Simulation summary

r²SCAN+D3(BJ) gives Ti3SnO8 (Immm) (remark: doubtful: the cell and its end members may not have kept one structure) a ΔE_mix vs. P42/mnm SnO2 and P42/mnm TiO2 of 27.24 meV/atom.